First-principles data

According to DFT-r2SCAN, Cu2HfP2 [P-3m1] (r2SCAN-relaxed structure) has a ρ₀λ product along a (constant mean free path approximation) of 54.0 ×10⁻¹⁶ Ω m², a resistivity–mean free path product for transport along c, constant-λ approximation of 36.8 ×10⁻¹⁶ Ω m² and a constant-mean-free-path ρλ (harmonic mean over the three principal axes) of 46.7 ×10⁻¹⁶ Ω m².